DFT results

crystal, symmetry, theory, B0 [GPa]
tetragonal V3W2Al, No. 123, DFT (PBEsol), 211
TiW, P4/nmm, DFT (r2SCAN), 183
HfAuAl, P-6m2, hybrid DFT (HSE06), 142
SrGaAlTe4, P4/nbm, PET-OMat-S (machine-learned potential), 22
hexagonal Hf4ZnSnC2, No. 187, SevenNet-l3i5 (machine-learned potential), 132
YSc5C4, C2/m, DFT (PBEsol), 68
orthorhombic TiNb2B4, No. 71, PET-OMAD-S (machine-learned potential), 234
tetragonal ordered Zr0.5Ti0.5Al3, No. 123, DFT (PBEsol), 110
tetragonal CaLiBi, No. 139, hybrid DFT (HSE06), 33
trigonal Ga2InSb2, No. 164, hybrid DFT (HSE06), 38
trigonal RbInSnBr6, No. 149, DFT (PBEsol), 11
orthorhombic Hf3NbNi2, No. 42, DFT (PBEsol), 158